Calculated properties

Calculations on orthorhombic C$_{3}$Mo$_{3}$NbSi in Immm, no. 71 with PBE yield an electronic density of states near the Fermi level (within about 0.2 eV) of 0.723 states/eV per atom.

Calculations on orthorhombic AlBiGaP in Pmm2, no. 25 (on the lattice of GaAlPSb) with PET-OMat-S (machine-learned potential) yield a bulk elastic modulus of 66 GPa.

With GW (G₀W₀@PBE), we obtain for orthorhombic GePbSSe in Pmc2$_{1}$, no. 26 (-1.5% biaxial strain in the (010) plane) a computed direct gap E$_{g}$,dir of 1.166 eV.

Calculations on orthorhombic CrO$_{4}$V (+2.4% biaxial strain in the (010) plane) with PET-OMat-S (machine-learned potential) (remark: not the ground state) yield an elastic strain energy of 8.935 meV per atom and an average of the two in-plane principal stresses (tension taken as positive) of 5.011 GPa.